Computed values

According to r²SCAN, hafnium zirconium oxide (Hf3ZrO) (Pm-3m) has a bulk modulus of 139 GPa.

At the r²SCAN level, Ba2IrPtSn4 (Amm2) shows a bulk modulus of 62 GPa.

According to r²SCAN, Ta2TeSe2 (P21/m) has a bulk modulus of 73 GPa.

According to r2SCAN+U, zinc iron chromium oxide (Zn2FeCr3O8) (R-3m) has a bulk modulus of 195 GPa.

At the r²SCAN level, AcTiAsO2 (Cmcm) shows a bulk modulus of 123 GPa.

At the r²SCAN level, the Ca-Y-Ni-Sn compound CaYNi4Sn2 (P-6m2) shows a bulk modulus of 66 GPa.

At the r2SCAN+U level, double perovskite strontium iron tungstate shows a bulk modulus of 143 GPa.

According to r²SCAN, the Sc-Ru-Cu-Al compound Sc4Ru2CuAl (R-3m) has a bulk modulus of 121 GPa.

At the r²SCAN level, palladium tin antimonide (Pd14SnSb) (P4/mmm) shows a bulk modulus of 176 GPa.

According to r²SCAN, calcium indium iridium oxide (CaInIrO6) (P-31c) has a bulk modulus of 97 GPa.

According to r2SCAN+U+rVV10, C2H10MoN2O10S2 (C2/c) has a bulk modulus of 30 GPa.

According to r²SCAN, barium samarium iron sulfide (BaSm2FeS5) (I4/mcm) has a bulk modulus of 69 GPa.